Computed values

compound	space group	case	functional	remark	result
V_W+H_ad defect complex in freestanding 2H-WSe$_2$ (monolayer)	-	-	HSE06	a lower bound, as the guest's own compounds aren't counted; not checked against measurements	ΔE$_f$, neutral charge state, W-rich, H supplied by H$_2$ gas 5.77 eV; ΔE$_f$, neutral charge state, Se-rich, H supplied by H$_2$ gas 3.82 eV
HfO$_2$ in the tetragonal P42/nmc structure with Cd replacing 6.25% of the cations, charge-balanced by vacancies on 3.12% of the O sites	-	stress-free, Hf$_{30}$Cd$_2$O$_{62}$ SQS supercell, one configuration	HSE06	not checked against measurements; the tetragonal cell is distorted, and is tetragonal only on average	calculated band-gap energy (counting any defect levels) 5.15 eV
non-polar orthorhombic (Pbcn) HfO2 with uncompensated vacancies on 1.56% of the O sites	-	no external stress, supercell composition Hf$_{32}$O$_{63}$	HSE06 on r2SCAN+rVV10 geometries	not checked against measurements	highest occupied level relative to that of the polar Pca2_1 phase, aligned at the anions 0.07 eV; lowest unoccupied level relative to that of the polar Pca21 phase, aligned at the anions 0.17 eV
exit-channel complex of the gas-phase MoO$_2$Br$_2$ + AlH(CH$_3$)$_2$ → MoH(O)$_2$Br + Al(CH$_3$)$_2$Br ligand exchange	-	singlet spin state	ωB97M-V//ωB97X-D3(BJ)	not checked against measurements	enthalpy relative to the separated reactants at 298 K -162.1 kJ mol⁻¹
silylation channel of the gas-phase SiCl(CH$_3$)$_3$ + Si$_2$H$_6$ reaction leading to CH$_3$SiCl(CH$_3$)SiH$_3$ + SiH$_3$CH$_3$	-	-	ωB97X-D3(BJ)	-	Si-Si distance (new bond in the first product) 2.33 Å; Si-Si Mayer bond order (new bond in the first product) 0.93; partial charge on the reaction-site silicon of the first product (Hirshfeld) 0.29 e; Si–C internuclear separation for the new bond in the second-listed product 1.87 Å; Mayer's bond order for the new silicon-carbon bond in the second-listed product 1.10; Hirshfeld charge on Si in the second product 0.31 e
θ-Al$_2$O$_3$	C2/m	Mg$_{\mathrm{i}}$, at the lowest point of the migration energy curve	PBEsol	a rival form or path lies close; not checked against measurements	trace of the relaxation volume tensor for q = +2, E$_F$ at the VBM 11.5 Å³; Ω$_{rel}$ for q = +2 with E$_F$ at the conduction-band minimum 25.9 Å³
Al3Y	P63/mmc	Cl on Al's site	LAK + defect scattering theory	not checked against measurements	Δρ$_0$,avg/c in the dilute limit 53.3 μΩ cm per at.%
gaseous IrH2F⁺	-	doublet, cation of: fluorodihydridoiridium	r2SCAN-D4//ωB97X-D3(BJ)	-	ΔE$_{el}$(doublet → quartet) 0.64 eV
AlN	P6$_3$mc	WZ, [2-1-10] compression, other σ$_{ij}$ = 0	r²SCAN	-	volumetric strain (expansion positive) under 12% compressive strain -7.7 %; volumetric strain (expansion positive) under 14% compressive strain -9.1 %
unsupported (011) nanosheet comprising 8 cationic layers of orthorhombic Pca21-ZrO$_2$	-	[001] polar axis, 1×2 in-plane cell, 3 OH⁻ per 76 Å² cell bound to the positive side, each balanced by one H⁺ bound to the negative side	LDA on r2SCAN+rVV10 geometries	not checked against measurements; includes the effect of the field from its faces' net charge; it may have no barrier to the lower form; rough, as the bare film leaves this phase; only metastable	E$_{ads}$ per charge pair put on the faces of the bare film by taking up H$_2$O (negative if favourable) -1.486 eV
InGaZnO$_4$	P2/m	Si$_{\mathrm{Ga}}$-Li$_{\mathrm{Zn}}$, Ga and Zn ordered in rows, charge 0, C1 symmetry, local vibrational mode: the 3rd highest of 4, mostly of atoms other than the defect's Si	r²SCAN	-	modal KE fraction (O neighbour, 1.69 Å from defect Si) 0.45; modal KE fraction (O neighbour, 1.67 Å from defect Si) 0.27; fractional contribution to the mode's kinetic energy from the larger contributor of 2 oxygen atoms 1.64 Å from the defect's silicon 0.11; fraction of the mode's kinetic energy on an O atom 1.64 Å from the defect's Si (smaller fraction of 2 such atoms) 0.08; fractional contribution of the defect's silicon atom to the kinetic energy of the mode 0.06
cubic rocksalt (B1) AlN with magnesium and molybdenum substituting 25% and 8.33% of the cations, respectively	-	stress-free, Al$_{32}$Mg$_{12}$Mo$_4$N$_{48}$ SQS supercell, one configuration	r2SCAN+rVV10	not checked against measurements	a 4.138 Å
the aqueous cleavage of the Si-C bond of Si(OH)3-CH3 (a cluster model of a low-k organosilicate) by HF with H3O⁺	-	3 further explicit waters, etchant at 1 mol/L, its parts already together, associative path	PBE0-D3(BJ)/SMD//B3LYP-D4	this method missed its lab check	Δ‡G at 25 °C (greatest increase from the reactants or any preceding local minimum) 154.7 kJ mol⁻¹; base-10 logarithm of the per-bond Eyring rate in s⁻¹ at 25 °C and a pre-associated etchant concentration of 1 mol L⁻¹ -14.3
formation of Cu(acac)* and acac* from Cu(acac)2* on Cu(111)	-	acac: acetylacetonate	RPBE//rev-vdW-DF2	this method puts whole depositions too far uphill	reaction energy with each species adsorbed separately -0.53 eV
wurtzite GaN doped with 33.3% Y on the cation sites	-	(0001) epitaxial film, biaxial strain of 0%, alloy modelled by one Ga$_{32}$Y$_{16}$N$_{48}$ SQS, spatially uniform P reversal passing through hexagonal BN-like layers	PBEsol	-	switched charge density along c divided by two (P$_s$) 106.1 μC/cm2
N on O's site in amorphous Ga-Zn oxide (Ga:Zn = 1:1)	-	at an O site originally bonded to Ga at 1.92 Å, Ga at 1.96 Å, Zn at 2.00 Å, Zn at 2.21 Å	r²SCAN	a learned potential made the glass; not checked against measurements, and a related check on crystals missed; one site in one model	(1+/1−) defect level above the top of the valence band 0.14 eV